First-principles data

## rhombohedral sodium chromate in No. 148, -1% biaxial strain parallel to (0001)
rVV10 results
theoretical smallest direct gap: 2.902 eV

## orthorhombic Sr2CuF6 in No. 64, under uniaxial strain of -1% in the [100] direction
PET-OMat-S (machine-learned potential) results
energy relative to the unstrained cell: 0.445 meV/atom
uniaxial stress, positive in tension: -0.915 GPa

## C6H5PO3 in P21/m, at 1 GPa
HSE06+D3 results
theoretical smallest direct gap: 3.594 eV
hole mass (harmonic mean over directions): 2.709 m_e

## triclinic copper metavanadate in No. 2, under uniaxial strain of +2% in the [001] direction
DFT-r2SCAN results
net magnetic moment: 0.1 μB per atom